1. β-Ga2O3 (C2/m) containing Ti_Ga defects at 9.5×10²⁰ cm⁻³ (2.5% of all Ga sites), periodic array of neutral dopants, site beside 6 O, at the undoped r2SCAN lattice, no spin-orbit coupling: TASK on r²SCAN geometries (remark: not checked against measurements) mean energy of the lowest minority-spin Ti d level in the conduction band (above the valence band edge) 6.04 eV, bottom of the lowest minority-spin Ti d level in the conduction band (above the valence band edge) 5.79 eV, top of the lowest minority-spin Ti d level in the conduction band (above the valence band edge) 6.14 eV, filling of the lowest minority-spin Ti d level in the conduction band 0.0 %, share on Ti of the lowest minority-spin Ti d level in the conduction band 77 %